First-principles data

Calculations on K₂PbGeBr₆ (No. 146) (P = 3 GPa) with optB88-vdW yield a volume per atom of 31 Å³ per atom.
Calculations on TaZrWMo (P4mm) with DFT-LDA yield a DOS near EF (about ±0.2 eV) of 1.115 states/eV per atom and an average electron speed at the Fermi level of 5.014 10⁵ m/s.